First-principles data

r2SCAN gives tetragonal V₅Cr₄Fe in P4/mmm a K_0 of 135 GPa.
r2SCAN predicts that Sc3NiPt2In3 in P-62m has a K_0 of 117 GPa.